Simulation summary

Ir(CO)2 on IrSi(011) (axes b < a < c), Si termination, precovered with 15.3 Si per nm², A = 1.57 nm² by rev-vdW-DF2 (remark: the surface itself rearranges; the layer rearranges into a lower form than its reference; an adsorbed state may be short-lived; the layer is metastable) -> d(Ir_ads–Si_surf), shortest 2.41 Å, longest Ir-C bond length in the adsorbate 1.93 Å, d(C–O) in the adsorbate 1.15 Å
monolayer of MoS2, then modified (added O: 5.7 per nm²), recoil ejection of S from the surface, kick along the outward normal to the S atom, which has 2 S-Mo and 1 S-S bonds to the surface and lies 4.55 Å below the highest atom, 1.40 nm² cell at 0 K by r²SCAN+rVV10 on r²SCAN geometries (remark: not checked against measurements) -> neutral S removal energy at frozen geometry 5.16 eV
Int-1 of aqueous Ge–O bond breaking in the GeO2 model cluster Ge(OGeH3)(OH)2–OGeH3 by H2O2 (no O–O cleavage), 3 further explicit waters, etchant at 1 mol/L, associative path; at this point: adduct by ωB97M-V/SMD//B3LYP-D4 -> Wiberg bond order between the central Ge and the leaving O 0.55
Ni-Al compound Ni3Al [Pm-3m, no. 221], P_i, lowest-energy site, P coordinated by 6 Ni, P from PH3 with H2 released by r2SCAN meta-GGA (remark: not checked against measurements; run without spin, though r2SCAN would give the crystal moments) -> energy of solution ΔE_sol (ZPE not included) 0.44 eV, E_sol (with ZPE) 0.29 eV
a-Ga-Zn-O (cation ratio Ga:Zn = 1:1), Ga atom (bonded to 4 O; 3.03 Å from the defect) at interstitial H (charge -1; as a hydroxyl; nearest metals Zn at 2.2 Å, Ga at 2.5 Å, Zn at 2.5 Å, Zn at 2.7 Å and Ga at 3.0 Å) by r2SCAN meta-GGA (remark: such values missed their lab check; a learned potential made the glass; metals trap two of the electrons; the sign means little, as η is near 1) -> ⁷¹Ga NMR quadrupolar coupling parameter C_Q 14.5 MHz, EFG tensor asymmetry 0.99
isolated Al adatom at an Cu-alloyed A-type step edge on Al(111) (Cu in alternate edge sites) by transition-state theory on r²SCAN+rVV10 (remark: this method missed its lab check on barriers; the added element's arrangement is assumed) -> edge-diffusion jump rate per path along the base of the step at 25 °C 7800 s⁻¹, edge-diffusion jump rate per path along the base of the step at 100 °C 490000 s⁻¹, edge-diffusion jump rate per path along the base of the step at 250 °C 5.6e+07 s⁻¹, edge-diffusion jump rate per path along the base of the step at 400 °C 7.8e+08 s⁻¹
α-quartz SiO2 [P3_221, no. 154], H_i–S_O, charge 0, spin 1/2, about C1 symmetry, nucleus: O with 2 Si at 1.61 Å, 2.57 Å from the atom with the most spin by HSE06 hybrid DFT (remark: this charge is never the stable one) -> ¹⁷O isotropic hyperfine coupling constant -7.38 MHz, anisotropic ¹⁷O hyperfine coupling constant b (A∥ = a + 2b) -3.28 MHz, quadrupolar coupling constant χ of oxygen-17 -5.57 MHz, asymmetry parameter of the electric-field-gradient (EFG) tensor 0.22, Voronoi atomic spin population ρ 0.018 electrons, s-orbital spin population in the atom's PAW sphere 0.001 electrons
bare α-Al2O3(0001), reaction AlMe2* → AlMe* + Me* (further dissociation; following AlMe3 → AlMe2* + Me*; the grafted Al is bonded to three O of the surface), 1.37 nm² cell by RPBE//r²SCAN+rVV10 (remark: not checked against measurements; other bonds change too) -> activation energy of the reverse reaction 0.55 eV